Calculated properties

formula & space group & system & theory & remark & result \\
\hline
B2 LuRh & - & - & r2SCAN & - & mass per unit volume 12.46 g/cm^3; energy relative to competing phases -164 meV atom⁻¹; cohesive energy per atom 5.90 eV/atom; density of states at the Fermi energy 0.32 per eV per atom \\
FeRhAl$_2$(213) slab & I4/mmm, tetragonal & - & r2SCAN & - & vacuum work function 4.48 eV \\
Ti$_7$Sn$_{16}$TeO$_{48}$ & Cmmm, orthorhombic & - & HSE06 & - & magnetic moment per atom 0.00 μ_B/atom \\
Ca5Sn2As6 & Pbam & - & r2SCAN & - & V/N 25.8 Å3/atom \\
indium monophosphide & P4$_2$/mnm, tetragonal & - & PBEsol & - & magnetic moment per atom 0.00 μ_B/atom \\
Ir$_8$Zn$_4$GaSi$_3$ & P4/mmm, tetragonal & - & r2SCAN & - & magnetic moment per atom 0.00 μ_B/atom \\
MgSeO4·2H2O & R3 & - & r2SCAN, with faces that a learned potential relaxed and DFT didn't & - & formation energy of a 5 nm nanoparticle from MLIP-relaxed slabs (no DFT relaxation) -1.262 eV/atom \\
HfTaSi & P-62m & (10-10) surface & r2SCAN & - & vacuum work function 4.08 eV \\
Zn9SnS10 & C2 & - & r2SCAN & - & V/N 20.3 Å3/atom \\
Cs$_4$AsO$_3$(0001) slab & R$\bar{3}$m, rhombohedral & - & r2SCAN+rVV10 & - & vacuum work function 2.20 eV \\
Mg$_4$Sn$_{11}$Te$_{16}$ & P4/mmm, tetragonal & - & r2SCAN+rVV10 & - & modulus of rigidity 23 GPa; tensile modulus 60 GPa \\
ZnInAlO$_4$ & Cmcm, orthorhombic & F$_{i}$ & the study of a defect (r2SCAN, against HSE06's band edges, with one trapped carrier's self-interaction removed) & - & defect formation enthalpy at mid-gap E$_F$ under the growth conditions most favourable to the defect 2.69 eV; formation energy of interstitial F at mid-gap, referenced to elemental F -0.18 eV \\
CaPtIn$_4$ & Cmcm, orthorhombic & - & r2SCAN & - & ΔH$_f$ -0.59 eV/atom \\
Li4TiO4 & Cmcm & - & HSE06 & - & calculated bandgap energy 6.47 eV \\
CuBeP & F$\bar{4}$3m, cubic & - & HSEsol & - & magnetic moment per atom 0.00 μ_B/atom \\
TiGe$_{23}$N$_{32}$ & P$\bar{4}$3m, cubic & - & r2SCANh & - & V/N 9.8 Å3/atom \\
Hf6Ge7Se7 & P2/c & - & r2SCAN+rVV10 & - & ΔH$_f$ -0.96 eV/atom \\
GdAuO$_3$ & Pbcm, orthorhombic & - & r2SCAN & - & V/N 13.8 Å3/atom \\
Nd$_5$NSe$_4$(11$\bar{1}$) slab & C2/m, monoclinic & - & PBEsol & - & vacuum work function 2.83 eV \\
K$_2$MgSiS$_4$ & P4$_2$/mcm, tetragonal & - & r2SCAN+rVV10 & with most of the surface rearranged & Wulff shape elongation 1.36; degree of flatness of the equilibrium particle shape 1; relative area of the most exposed facet family in the Wulff construction 52 %; weighted surface energy γ̄ (Wulff shape) 0.41 J m⁻²; E$_{form}$ (5 nm NP) -1.251 eV/atom; sphericity of the equilibrium crystal shape 0.88 \\
Ir$_2$ZnSi & Fm$\bar{3}$m, cubic & - & r2SCAN & - & calculated bandgap energy 0.00 eV \\
Ni$_9$SiTe$_2$ & P4mm, tetragonal & - & r2SCAN & the magnetic order is undecided & maximum atomic magnetic moment μ$_{max}$ 0.85 μ_B; magnetisation μ$_{0M}$ 0.15 T; magnitude of the spin polarisation P at the Fermi energy 28 %; min(E$_{non}$-FM) − E$_{FM}$ 2 meV per magnetic atom \\
Ti$_7$V$_2$PbSnC$_8$ & P3m1, trigonal & - & r2SCAN & - & V/N 11.9 Å3/atom \\
Cu$_3$Mg$_2$TaO$_6$ & C2/m, monoclinic & - & HSE06 & - & calculated bandgap energy 3.06 eV \\
Li6Mo2Te3Se4 & C2 & - & r2SCAN+rVV10 & - & magnetic moment per atom 0.00 μ_B/atom \\
Sr$_{15}$HgSn$_8$O$_{32}$ & Pm, monoclinic & - & r2SCANh & - & V/N 14.7 Å3/atom \\
Bi$_{4}$CsGaTa$_{13}$ & P2/m & - & r2SCAN & - & V/N 24.1 Å3/atom \\
AcNbO$_4$ & P2/c, monoclinic & - & HSE06 & - & calculated minimum direct band gap 5.21 eV \\
ZrNbRu$_2$ & Fm$\bar{3}$m, cubic & - & r2SCAN & - & ΔH$_f$ -0.45 eV/atom \\
PbSn$_6$GeTe$_8$ & Fm$\bar{3}$m, cubic & - & r2SCAN+rVV10 & without spin-orbit coupling & calculated bandgap energy 0.00 eV \\
K8Ba8Nb7ReS32 & Pm & - & r2SCAN & - & V/N 29.2 Å3/atom \\
KHg$_2$ & P6/mmm, hexagonal & - & r2SCAN & - & modulus of rigidity 7 GPa; tensile modulus 18 GPa \\